HISS gives C replacing La in hexagonal lanthana (overall spin moment 1 μB when the defect charge is -4, 0 μB when it is -5) (remark: the same atoms are lower as another defect; an unsure charge correction; such values missed their lab check) a vertical photoionization energy for electron emission from charge state -5 of 1.94 eV.
HISS gives Nb on Hf's site next to Si on Hf's site in monoclinic HfO2 (space group P21/c) (net spin 1 μB at charge +2 and 0 μB at charge +1) (remark: the same atoms are lower as another defect; the host also self-traps holes; such values missed their lab check) a vertical optical ionization energy, hole to the valence band, initial charge state +2 of 2.46 eV.
HISS predicts that a vacant O site adjacent to Mg replacing Hf in HZO (space group Pc, no. 7) (O site, 2 Hf + 1 Zr neighbours at a mean 2.11 Å, net moment 1 μB at charge +1 and 0 μB at charge 0) (remark: one charge is never the lowest (negative U); the host also self-traps holes; such values missed their lab check) has a vertical optical ionization energy, hole to the valence band, initial charge state +1 of 2.84 eV.
r²SCAN gives Cl replacing Te in zincblende zinc telluride (overall spin moment 1 μB when the defect charge is 0, 0 μB when it is -1) (remark: one charge is never the lowest (negative U); such energies were too low in their lab check) a vertical photoionization energy for electron emission from charge state -1 of 1.37 eV and a vertical emission energy for radiative capture of a hole by the defect in charge state -1 of 0.43 eV.
DD-r²SCAN gives Ge on Si's site next to Ti on Si's site in 4H-SiC (space group P63mc) (on the hexagonal site of Si and the quasi-cubic site of Si, net spin 0 μB at charge 0 and 1 μB at charge -1) (remark: the pair isn't bound at some charges; such values missed their lab check) a vertical photoionization energy for electron emission from charge state -1 of 0.76 eV and a vertical emission energy for radiative capture of a hole by the defect in charge state -1 of 2.74 eV.
DD-r²SCAN predicts that Ta replacing Ge in argutite (germania) (overall spin moment 0 μB when the defect charge is +1, 1 μB when it is 0) (remark: such values missed their lab check) has a vertical photoionization energy for electron emission from charge state 0 of 1.67 eV and a vertical emission energy for radiative capture of a hole by the defect in charge state 0 of 3.33 eV.
r²SCAN predicts that a H interstitial adjacent to Zn replacing Al in 2H-aluminum nitride (total magnetic moment 0 μB for q = 0 and 1 μB for q = -1, metastable configuration at q = 0) (remark: one charge is never the lowest (negative U); such energies were too low in their lab check) has a vertical photoionization energy for electron emission from charge state -1 of 4.28 eV and a vertical emission energy for radiative capture of a hole by the defect in charge state -1 of 0.62 eV.
r²SCAN gives N replacing O in cubic yttria (overall spin moment 0 μB when the defect charge is +1, 1 μB when it is 0) (remark: one charge is never the lowest (negative U); the spin is unsure; the host also self-traps holes; such energies were too low in their lab check) a vertical optical ionization energy, hole to the valence band, initial charge state +1 of 4.65 eV.
r²SCAN gives Au replacing In in cubic indium(III) oxide (In site, CN = 6 (O), d_avg = 2.19 Å, M = 1 μB (q = +1), 0 μB (q = 0), metastable at q = +1) (remark: one charge is never the lowest (negative U); the host also self-traps holes; such energies were too low in their lab check) a vertical optical ionization energy, hole to the valence band, initial charge state +1 of 1.58 eV.
r²SCAN predicts that O replacing N in hexagonal boron nitride (overall spin moment 0 μB when the defect charge is +1, 1 μB when it is 0) (remark: such energies were too low in their lab check) has a vertical photoionization energy for electron emission from charge state 0 of 2.15 eV and a vertical emission energy for radiative capture of a hole by the defect in charge state 0 of 2.64 eV.
HSE gives Te at a substitutional site adjacent to In at a substitutional site in c-silicon (overall spin moment 0 μB when the defect charge is +1, 1 μB when it is 0) (remark: depends on the cell's size; such energies were too low in their lab check) a vertical photoionization energy for electron emission from charge state 0 of 0.11 eV, a vertical emission energy for radiative capture of a hole by the defect in charge state 0 of 1.03 eV and a vertical optical ionization energy, hole to the valence band, initial charge state +1 of 1.09 eV.
HSE predicts that a vacant O site adjacent to F replacing O in alpha-quartz silica (space group P3_221, no. 154) (total magnetic moment 0 μB for q = +3 and 1 μB for q = +2, metastable configuration at q = +2) (remark: one charge is never the lowest (negative U); the pair isn't bound at some charges; an unsure charge correction; such energies were too low in their lab check) has a vertical photoionization energy for electron emission from charge state +2 of 6.87 eV and a vertical emission energy for radiative capture of a hole by the defect in charge state +2 of 0.95 eV.
r²SCAN predicts that S on O's site next to a vacancy of Ga in β-Ga2O3 (space group C2/m) (on the Ga site with 4 O neighbours at a mean 1.84 Å and the O site with 4 Ga neighbours at a mean 2.01 Å, net spin 1 μB at charge +2 and 0 μB at charge +1, in a metastable form at charge +2 and +1) (remark: it has rearranged away from the named sites; one charge is never the lowest (negative U); the same atoms are lower as another defect; the host also self-traps holes; such energies were too low in their lab check) has a vertical optical ionization energy, hole to the valence band, initial charge state +2 of 2.08 eV.
r²SCAN gives interstitial O adjacent to Al replacing Zn in IGZO (space group P2/m, no. 10) (ordered-cation model, N↑ − N↓ equivalent to 1 μB at q = 0 and 0 μB at q = -1) (remark: one charge is never the lowest (negative U); such energies were too low in their lab check) a vertical photoionization energy for electron emission from charge state -1 of 1.73 eV and a vertical emission energy for radiative capture of a hole by the defect in charge state -1 of 0.06 eV.
r²SCAN gives Re replacing Ti in rutile titanium dioxide (overall spin moment 0 μB when the defect charge is +3, 1 μB when it is +2) (remark: depends on the cell's size; such energies were too low in their lab check) a vertical photoionization energy for electron emission from charge state +2 of 1.71 eV.
HSE gives Re replacing Zn in wurtzite zinc oxide (overall spin moment 2 μB when the defect charge is +3, 3 μB when it is +2) (remark: such energies were too low in their lab check) a vertical photoionization energy for electron emission from charge state +2 of 1.88 eV and a vertical emission energy for radiative capture of a hole by the defect in charge state +2 of 0.66 eV.